{"compound": "B5P3Sb2", "space_group": "R3m", "system": "+3% biaxial strain in the (0001) plane, other dimensions held", "method": "SevenNet-0+D3(BJ) (machine-learned potential)", "remark": "without LO-TO splitting", "highest optical phonon frequency at Γ [1/cm]": 692}
{"compound": "RbYIn2F6", "space_group": "R3", "system": "at 6 GPa", "method": "DFT (PBEsol)", "remark": "without LO-TO splitting", "highest optical phonon frequency at Γ [1/cm]": 468}
{"compound": "tetradymite (Bi2Te2S)", "space_group": "R-3m", "system": "+3.38% shear strain between [1-100] and [0001]", "method": "rVV10", "remark": "without LO-TO splitting", "highest optical phonon frequency at Γ [1/cm]": 184}
{"compound": "VMo2", "space_group": "P-3m1", "method": "PET-OMat-S (machine-learned potential)", "remark": "without LO-TO splitting", "highest optical phonon frequency at Γ [1/cm]": 249}
{"compound": "BiPS2I2", "space_group": "Pm, #6", "method": "r2SCAN+D3(BJ)", "remark": "without LO-TO splitting", "highest optical phonon frequency at Γ [1/cm]": 438}
{"compound": "Sn2O3 (tin sesquioxide)", "space_group": "R-3, #148", "method": "DFT (LDA)", "remark": "doubtful: it relaxed to a cell whose proportions differ from the given one's by over 8%; without LO-TO splitting", "highest optical phonon frequency at Γ [1/cm]": 615}
{"compound": "Ti2AlN", "space_group": "P63/mmc, #194", "system": "+2% uniaxial strain parallel to [1-100]", "method": "DFT (r2SCAN)", "remark": "without LO-TO splitting", "highest optical phonon frequency at Γ [1/cm]": 602}
{"compound": "Zr3AgZn2", "space_group": "P4/mmm", "system": "+1.6% biaxial strain in the (001) plane, other dimensions held", "method": "DFT (r2SCAN)", "remark": "without LO-TO splitting", "highest optical phonon frequency at Γ [1/cm]": 173}